Q: What does r2SCAN give for Pd2Te (space group I4/mmm)?
A: The imaginary part of the interband dielectric function at 0.5 eV is 23, the imaginary part of the interband dielectric function at 0.75 eV is 19, the imaginary part of the interband dielectric function at 1 eV is 9.8, the imaginary part of the interband dielectric function at 1.25 eV is 6.4, the imaginary part of the interband dielectric function at 1.5 eV is 13 and the imaginary part of the interband dielectric function at 2 eV is 21.

Task: estimate the r2SCAN result for NdPdGa (space group Pnma).
Answer: imaginary part of the interband dielectric function at 0.5 eV 95, imaginary part of the interband dielectric function at 0.75 eV 65, imaginary part of the interband dielectric function at 1 eV 46, imaginary part of the interband dielectric function at 1.25 eV 34, imaginary part of the interband dielectric function at 1.5 eV 20 and imaginary part of the interband dielectric function at 2 eV 14